r2SCAN on r2SCAN+rVV10 geometries gives a Cl atom (in Cl3HOTa; bonded to Ta; Cl-Ta 2.26 Å) of the adsorbed product of the step O-TaCl4* + H2O → O-TaCl3(OH)* + HCl (earlier: TaCl5 binds at O-H and loses Cl as HCl) on α-cristobalite SiO2(101) surface with 4.9 single silanol groups per nm² (adsorbed at an areal density of 0.61/nm²) (remark: the product may have lower forms) a Cl Bader charge (ground state) of -0.48 e, a final-state partial charge on Cl from Bader analysis, including the charge of the core hole of 0.14 e and an extra electrons in the adsorbate's Bader volumes with the core hole relative to the ground state (overestimate of charge transfer) of 0.18.

transition-state theory on r2SCAN+rVV10 gives the reaction PH3(g) + H* → PH2* + H2(g) (exchange with a surface group; the two bonds swap partners) at a surface Si atom on H-terminated Si(001)-(2×1) under +1.5% in-plane strain (periodic surface cell, 2.44 nm²) (remark: not checked against measurements) a log10 of the reaction rate per free site in s⁻¹ from the gas at 1 Torr and 400 °C of -11.4, a log10 of the reaction rate per free site in s⁻¹ from the gas at 1 Torr and 600 °C of -8.0, a log10 of the reaction rate per free site in s⁻¹ from the gas at 1 Torr and 800 °C of -5.9, a log10 of the reaction rate per free site in s⁻¹ from the gas at 1 Torr and 1000 °C of -4.4 and a log10 of the rate coefficient in s⁻¹ for crossing the barrier out of the adsorbed state at 400 °C of -3.3.

r2SCAN + dilute-defect thermodynamics predicts that a vacancy on the aluminum sublattice in rhombohedral MoAl5 in No. 167 (site symmetry .2, multiplicity 18) (remark: this method missed its lab check on diffusion in compounds) has an apparent activation energy of defect formation at 300 °C in the perfectly stoichiometric compound of 0.93 eV, an apparent activation energy of defect formation at 300 °C for a 0.2 at.% Al excess of 1.08 eV and an apparent activation energy of defect formation at 300 °C for a 0.2 at.% Mo excess of 0.53 eV.

PBE0-D3(BJ)//ωB97X-D3(BJ) gives the gas-phase ion-pair formation e⁻ + CH2=CMeCOOMe → CH3C(CH2)CO2⁻ + CH3⁺ + e⁻ (parent molecule: methyl methacrylate) (remark: not checked against measurements) a thermodynamic threshold energy at 0 K of 10.33 eV.

PBE0-D4//rev-vdW-DF2 gives solid W(acac)(OMe)3O (molecular crystal, SG P21/c, 4 f.u./primitive cell) (remark: the same calculation in rev-vdW-DF2 missed its lab check on differences between like compounds) an electronic energy change on sublimation (no vibrational terms) of 115.7 kJ mol⁻¹, a molar sublimation enthalpy Δ_subH_m(298 K) of 110.5 kJ mol⁻¹ and a D4 dispersion correction to the static sublimation energy of 99.5 kJ mol⁻¹.

ωB97X-D3(BJ) predicts that gaseous C2F4 (name: tetrafluoroethylene) has a bond distance d(C–F) of 1.318 angstrom and a distance between the C atoms of 1.319 angstrom.

r2SCAN meta-GGA gives the Σ61 (954)[-111] symmetric tilt grain boundary in bcc W a radius of the largest interstitial hole, to the nearest nucleus of 2.06 angstrom.

ωB97M-V//ωB97X-D3(BJ) gives gaseous YCl3(OH2) (name: aquatrichloroyttrium) (remark: not checked against measurements) an ionization energy without geometry relaxation of 11.10 eV, an IP_ad of 10.03 eV, a vertical EA of 0.41 eV, an adiabatic electron affinity EA_ad of 0.73 eV and a vertical detachment energy of the anion of 1.36 eV.